Si_Hf point defect close to the interface of amorphous HfO₂ on amorphous In₃GaZn₂O₈, d = 0.2 Å from interface 1 into a-In₃GaZn₂O₈, local coordination 6 × O; hybrid DFT (HSE06) (remark: one site in one model; shallow levels aren't counted; includes a wider rearrangement of the stack); stable charge state at the a-In₃GaZn₂O₈ VBM 2 e; stable charge state with the Fermi level at the conduction band minimum of a-In₃GaZn₂O₈ 0.00 e